DFT results

Task: estimate the hybrid DFT (HSE06) result for a (001)-oriented surface of Zr₅Se₄ (I4/m) (3.6 Å film).
Answer: ionization energy 3.6 eV

Q: What does MS2 give for a (100)-oriented surface of InAl₄P₂As₃ (Imm2) (4.0 Å film)?
A: The ionization energy is 5.3 eV.

Q: What does rVV10 give for a sheet of AuTlBr4 (C2/m) (3 layers)?
A: The ionization energy is 6.8 eV.

Task: estimate the hybrid DFT (HSE06) result for a (010)-oriented surface of Cd₄HgSeTe₄ (Cm) (4.5 Å film).
Answer: ionization energy 5.8 eV

Task: estimate the DFT (PBEsol) result for the (110) surface of AgHS (Ama2) (10.8 Å film).
Answer: ionization energy 5.2 eV

Q: What does DFT (r2SCAN) give for a (010)-oriented surface of In₄AlP₄Sb (Imm2) (8.4 Å film)?
A: The ionization energy is 4.8 eV.

Q: What does HISS give for a (100)-oriented surface of Ga₄AlSb₅ (I4̄) (4.8 Å film)?
A: The ionization energy is 4.7 eV.

Q: What does DFT (LDA) give for a (100)-oriented surface of MgPb₄S₄Se (Imm2) (4.1 Å film)?
A: The ionization energy is 4.9 eV.

Q: What does BEEF-vdW give for a sheet of MnTe2S6 (C2/m) (2 layers)?
A: The ionization energy is 5.9 eV.

Q: What does MS-PBEl give for a two-dimensional (2D) nanosheet of ZrPtSSe₃ (Cm) (2 layers) (remark: doubtful)?
A: The ionization energy is 5.1 eV.

Task: estimate the HSE06+D3 result for a two-dimensional (2D) nanosheet of mercury dibromide (P3̄m1) (2 layers).
Answer: ionization energy 7.7 eV

Task: estimate the hybrid DFT (HSE06) result for a (112̄0)-oriented surface of Ce₂O₂S (P3̄m1) (5.9 Å film).
Answer: ionization energy 3.2 eV

Q: What does DFT (r2SCAN) give for a (112̄0)-oriented surface of HgMgTe₂ (R3m) (4.6 Å film)?
A: The ionization energy is 5.7 eV.

Task: estimate the hybrid DFT (HSE06) result for the (11-20) surface of KTiS2 (R3m) (7.1 Å film).
Answer: ionization energy 2.6 eV

Task: estimate the rVV10 result for a two-dimensional (2D) nanosheet of ZrSe₂I₂ (C2/m) (1 layer).
Answer: ionization energy 5.9 eV

Task: estimate the DFT (LDA) result for a (112̄0)-oriented surface of In₃Al₂P₄Sb (R3m) (6.2 Å film).
Answer: ionization energy 5.3 eV

Task: estimate the DFT (r2SCAN) result for the (11-20) surface of CaMgCu2P2 (P-3m1) (5.9 Å film).
Answer: ionization energy 3.9 eV

Task: estimate the rVV10 result for a two-dimensional (2D) nanosheet of In₃Ga₃S₂Te₄ (Cm) (1 layer).
Answer: ionization energy 5.4 eV

Q: What does DFT (PBEsol) give for a (100)-oriented surface of SrZnAsF (P4/nmm) (6.1 Å film)?
A: The ionization energy is 3.5 eV.

Q: What does HSE06+D3(BJ) give for a sheet of TaFeTe2 (P3m1) (1 layer) (remark: doubtful: the cells may be in different spin or electronic states, so their differences needn't come from the stated change)?
A: The ionization energy is 4.4 eV.

Q: What does PBEsol+U give for a (100)-oriented surface of SrCaCr₂O₈ (I4̄m2) (11.1 Å film)?
A: The ionization energy is 7.1 eV.

Task: estimate the DFT (r2SCAN) result for the (010) surface of Pb5Sn2Se7 (C2/m) (13.4 Å film).
Answer: ionization energy 4.4 eV

Q: What does rev-vdW-DF2 give for a two-dimensional (2D) nanosheet of InSiTe₃ (P3̄1m) (2 layers)?
A: The ionization energy is 5.3 eV.

Q: What does vdW-DF give for the (11-20) surface of Al2BPAs2 (P3m1) (7.5 Å film)?
A: The ionization energy is 5.1 eV.